formula & system & theory & remark & result \\
\hline
Ga-Zn-O in the amorphous phase (Ga:Zn at. ratio 2:1) & Ga atom (bonded to 4 O at 1.81 to 1.92 Å), defect-free, quenched sample 8 & HSE06 on r²SCAN geometries & such values missed their lab check; a learned potential made the glass & NQCC C_Q for Ga-71 -24.3 MHz \\
amorphous In-Ga oxide (In:Ga = 1:5) & Ga atom (bonded to 4 O; 2.64 Å from the defect) at an O vacancy holding one H (charge -1; as H on metal; the missing O was bonded to 3 Ga; nearest metals Ga at 1.8 Å, Ga at 1.8 Å, Ga at 2.0 Å, Ga at 3.3 Å and Ga at 3.6 Å) & LAK on r²SCAN geometries & such values missed their lab check; a learned potential made the glass; metals trap two of the electrons, and in HSE06 such forms are almost never as stable as charge +1 & NQCC C_Q for Ga-71 11.7 MHz \\
amorphous In-Ga-Zn-O (In:Ga:Zn = 1:3:2) & Ga atom (with a share of the trapped electrons; neighbours O at 1.86, 1.87 and 1.89 Å; nearest metal In at 2.54 Å; 3.36 Å from the defect) at interstitial H (charge -1; as a hydroxyl; nearest metals Ga at 2.4 Å, Ga at 2.7 Å, Ga at 2.7 Å, In at 2.7 Å and In at 2.8 Å) & LAK on r²SCAN geometries & such values missed their lab check; a learned potential made the glass; metals trap two of the electrons, and in HSE06 such forms are almost never as stable as charge +1 & NQCC C_Q for Ga-71 -15.1 MHz; quadrupole asymmetry parameter η 0.62 \\
In-Ga-O in the amorphous phase (In:Ga at. ratio 1:2) & Ga atom (bonded to 4 O; 3.95 Å from the defect) (the higher in coupling of 2 such) at interstitial H (charge -1; as a hydroxyl; nearest metals Ga at 2.5 Å, In at 2.7 Å, Ga at 3.1 Å, In at 3.2 Å and Ga at 3.2 Å) & LAK on r²SCAN geometries & such values missed their lab check; a learned potential made the glass; the structure isn't a minimum in HSE06; metals trap two of the electrons, and in HSE06 such forms are almost never as stable as charge +1; includes a lasting rearrangement of the glass & NQCC C_Q for Ga-71 18.5 MHz \\
Ga-Zn-O in the amorphous phase (Ga:Zn at. ratio 5:1) & Ga atom (bonded to 4 O at 1.81 to 1.86 Å) (the higher in coupling of 2 such), defect-free, quenched sample 6 & HSE06 on r²SCAN geometries & such values missed their lab check; a learned potential made the glass; the sign means little, as η is near 1 & NQCC C_Q for Ga-71 14.9 MHz \\
Ga-Zn-O in the amorphous phase (Ga:Zn at. ratio 1:1) & Ga atom (bonded to 4 O; 3.16 Å from the defect) at interstitial H (charge -1; as H on metal; nearest metals Zn at 1.7 Å, Zn at 1.8 Å, Ga at 3.0 Å, Ga at 3.1 Å and Ga at 3.1 Å) & LAK on r²SCAN geometries & such values missed their lab check; a learned potential made the glass; usually not the lowest form at this charge & NQCC C_Q for Ga-71 -6.9 MHz \\
amorphous Ga2O3 & Ga atom (bonded to 5 O at 1.88 to 1.97 Å), defect-free, quenched sample 5 & HSE06 on r²SCAN geometries & such values missed their lab check; a learned potential made the glass & NQCC C_Q for Ga-71 14.6 MHz \\
In-Ga-O in the amorphous phase (In:Ga at. ratio 1:1) & Ga atom (bonded to 4 O; 2.41 Å from the defect) at interstitial H (charge +1; as a hydroxyl; nearest metals Ga at 2.3 Å, Ga at 2.4 Å, Ga at 2.7 Å, Ga at 2.8 Å and In at 2.9 Å) & LAK on r²SCAN geometries & such values missed their lab check; a learned potential made the glass & NQCC C_Q for Ga-71 -14.4 MHz \\
amorphous In-Ga-Zn-O (In:Ga:Zn = 2:3:1) & Ga atom (bonded to 4 O; 3.83 Å from the defect) at an O vacancy holding two H (charge +2; as one H on metal and a hydroxyl; the missing O was bonded to 2 In and 2 Ga; nearest metals Ga at 1.9 Å, Ga at 2.4 Å, In at 2.5 Å, In at 3.0 Å and In at 3.4 Å) & HSE06 on r²SCAN geometries & such values missed their lab check; a learned potential made the glass & NQCC C_Q for Ga-71 -20.6 MHz \\
In-Ga-O in the amorphous phase (In:Ga at. ratio 2:1) & Ga atom (bonded to 5 O; 2.81 Å from the defect) at an O vacancy holding two H (charge 0; as two H on metals; the missing O was bonded to 2 In and 2 Ga; nearest metals In at 1.9 Å, Ga at 2.1 Å, In at 2.1 Å, Ga at 2.9 Å and Ga at 3.4 Å) & HSE06 on r²SCAN geometries & such values missed their lab check; a learned potential made the glass; includes a lasting rearrangement of the glass & NQCC C_Q for Ga-71 -21.6 MHz \\
amorphous In-Ga-Zn oxide (In:Ga:Zn = 4:1:1) & Ga atom (bonded to 4 O; 3.37 Å from the defect) at an O vacancy (charge 0; the missing O was bonded to 4 In; nearest metals In at 2.0 Å, In at 2.1 Å, In at 2.5 Å, In at 2.7 Å and Ga at 3.4 Å) & HSE06 on r²SCAN geometries & such values missed their lab check; a learned potential made the glass & NQCC C_Q for Ga-71 12.4 MHz \\
amorphous In-Ga-Zn oxide (In:Ga:Zn = 1:4:1) & Ga atom (bonded to 4 O; 2.88 Å from the defect) at an O vacancy (charge +2; the missing O was bonded to 2 Ga and 1 Zn; nearest metals Ga at 2.2 Å, Zn at 2.5 Å, Ga at 2.9 Å, Ga at 3.0 Å and Ga at 3.2 Å) & LAK on r²SCAN geometries & such values missed their lab check; a learned potential made the glass; includes a lasting rearrangement of the glass & NQCC C_Q for Ga-71 -27.5 MHz \\
amorphous In-Ga-Zn-O (In:Ga:Zn = 1:3:6) & Ga atom (bonded to 4 O; 3.97 Å from the defect) at an O vacancy (charge 0; the missing O was bonded to 2 Ga and 2 Zn; nearest metals Ga at 1.5 Å, Zn at 1.6 Å, Zn at 2.3 Å, Ga at 2.7 Å and Ga at 3.5 Å) & r2SCAN & such values missed their lab check; a learned potential made the glass & NQCC C_Q for Ga-71 15.2 MHz; quadrupole asymmetry parameter η 0.61 \\
In-Ga-O in the amorphous phase (In:Ga at. ratio 3:1) & Ga atom (bonded to 4 O; 3.45 Å from the defect) at an O vacancy (charge 0; the missing O was bonded to 3 In and 1 Ga; nearest metals Ga at 1.6 Å, In at 2.0 Å, In at 2.3 Å, In at 2.7 Å and Ga at 3.4 Å) & HSE06 on r²SCAN geometries & such values missed their lab check; a learned potential made the glass; it may ionize in a larger cell & NQCC C_Q for Ga-71 12.4 MHz \\
amorphous In-Ga-Zn-O (In:Ga:Zn = 1:2:1) & Ga atom (neighbours O at 1.95, 1.95, 1.97 and 2.11 Å; H at 1.58 Å; nearest metal Zn at 2.87 Å; 1.58 Å from the defect) at an O vacancy holding two H (charge 0; as two H on metals; the missing O was bonded to 1 In, 1 Ga and 1 Zn; nearest metals Zn at 1.8 Å, Ga at 2.1 Å, In at 2.6 Å, Ga at 3.1 Å and Ga at 3.2 Å) & LAK on r²SCAN geometries & such values missed their lab check; a learned potential made the glass; the sign means little, as η is near 1 & NQCC C_Q for Ga-71 11.5 MHz; quadrupole asymmetry parameter η 0.98 \\
amorphous In-Ga-Zn oxide (In:Ga:Zn = 1:1:2) & Ga atom (with a share of the trapped electrons; neighbours O at 1.94, 1.98 and 2.00 Å; nearest metal Zn at 2.49 Å; 4.29 Å from the defect) at interstitial H (charge -1; as a hydroxyl; nearest metals Zn at 2.4 Å, Zn at 2.5 Å, Zn at 2.6 Å, Zn at 2.7 Å and In at 2.8 Å) & LAK on r²SCAN geometries & such values missed their lab check; a learned potential made the glass; it may ionize in a larger cell; metals trap two of the electrons, and in HSE06 such forms are almost never as stable as charge +1 & NQCC C_Q for Ga-71 -25.1 MHz; quadrupole asymmetry parameter η 0.07 \\